Calculated properties

Pd5Mg2As2 in P4/mmm, tetragonal; DFT (r2SCAN); average volume per atom: 16.6 A^3/atom
VLi2TeO6 in Pnn2, orthorhombic; hybrid DFT (HSE06); theoretical bandgap: 2.54 eV
NiHfSc2 in Cmcm, orthorhombic; DFT (r2SCAN); N(EF) with SOC: 1.02 per eV per atom; cohesive energy Ec including the spin-orbit interaction: 4.87 eV atom⁻¹
GaPdNiF6 in C2/c, monoclinic; r²SCAN+U; avg. Bader charge (Ni): 1.49 e; avg. Bader charge (Pd): 0.81 e; avg. Bader charge (Ga): 2.19 e; avg. Bader charge (F): -0.75 e
CaMn2P4O14 in P1, triclinic; r²SCAN+U; ΔEf: -2.50 eV atom⁻¹
GaBaAs in C2/m, monoclinic; r²SCAN+rVV10; Ba 5p orbital occupancy per atom: 6.0; centroid of the occupied Ba 5p PDOS (EF = 0): -14.12 eV; Ga 4s orbital occupancy per atom: 1.2; centroid of the occupied Ga 4s PDOS (EF = 0): -6.99 eV; Ga 4p orbital occupancy per atom: 2.3; As 4s orbital occupancy per atom: 1.6
Zn6TiZr5 in Cmmm, orthorhombic; DFT (r2SCAN); average Bader volume per Zr atom: 16.7 Å^3; average Bader volume per Ti atom: 13.0 Å^3; average Bader volume per Zn atom: 19.6 Å^3
C18H32CuN2O8P2 in P-1, triclinic; r²SCAN+rVV10; G: 9.9 GPa; E-modulus: 25.8 GPa; Poisson ratio (ν): 0.30; theoretical density: 1.61 g/cm3; modulus of hydrostatic compression: 15.6 GPa; Ranganathan–Ostoja-Starzewski anisotropy index: 4.7